First-principles data

amorphous InGaZnO4 of low density (5.24 g/cm³), O atom (bonded to 1 In and 2 Ga; 2.61 Å from the defect) at an O vacancy holding one H (charge -1; as H on metal; the missing O was bonded to 1 In, 2 Ga and 1 Zn; nearest metals Zn at 1.6 Å, In at 2.0 Å, Ga at 2.3 Å, In at 3.2 Å and Ga at 3.4 Å); LAK on r2SCAN geometries (remark: such values missed their lab check; a learned potential made the glass; it may ionize in a larger cell; metals trap two of the electrons, and in HSE06 such forms are almost never as stable as charge +1; the sign means little, as η is near 1); oxygen-17 quadrupolar coupling C_Q -4.30 MHz